With r2SCAN, we obtain for orthorhombic Cu$_4$Ge$_2$Si$_2$Y$_3$ in Immm an imaginary dielectric function ε$_2$ (interband only) at 0.5 eV of 33, an imaginary dielectric function ε$_2$ (interband only) at 0.75 eV of 19, an imaginary dielectric function ε$_2$ (interband only) at 1 eV of 15, an imaginary dielectric function ε$_2$ (interband only) at 1.25 eV of 15, an imaginary dielectric function ε$_2$ (interband only) at 1.5 eV of 22 and an imaginary dielectric function ε$_2$ (interband only) at 2 eV of 19.
With r2SCAN+rVV10, we obtain for monoclinic Na$_2$YAcSe$_4$ (sodium yttrium actinium selenide) in P2/m an atomic volume of 27.6 Å³ per atom.
With r2SCAN, we obtain for tetragonal As$_3$GeRh$_4$Sr$_2$ in P$\bar{4}$m2 an average Bader volume per Sr atom of 17.1 Å3, an average Bader volume per Rh atom of 19.6 Å3, an average Bader volume per Ge atom of 16.4 Å3 and an average Bader volume per As atom of 19.1 Å3.
With r2SCAN+rVV10, we obtain for orthorhombic AgCeEuSeTe$_2$ in Cmcm a distance between the nearest silver and selenium atoms of 2.69 Å, a distance between the nearest silver and tellurium atoms of 2.78 Å, a distance between the nearest cerium and selenium atoms of 3.02 Å and a distance between the nearest europium and selenium atoms of 3.09 Å.
With r2SCAN+rVV10 shifted to the HSE06 gap, we obtain for C32H32N2O2 in P-1 a photon energy at which the direct absorption coefficient reaches 10 μm⁻¹ of 2.03 eV and a theoretical maximum power conversion efficiency of a 0.5 μm thick solar cell from direct absorption of 21.5 %.
With r2SCAN+rVV10, we obtain for monoclinic As$_2$BiLa$_4$Se in P2/m an imaginary dielectric function ε$_2$ (interband only) at 3 eV of 8.3 and an imaginary dielectric function ε$_2$ (interband only) at 5 eV of 8.5.
Calculations on monoclinic RbSr$_3$Br$_7$ (rubidium strontium bromide) in C2/m with r2SCAN+rVV10 yield an average QTAIM charge of Rb of 0.87 e, an average QTAIM charge of Sr of 1.59 e and an average QTAIM charge of Br of -0.81 e.
With r2SCAN+rVV10, we obtain for BaSnP in P4/nmm a ΔH$_f$ of -0.88 eV per atom.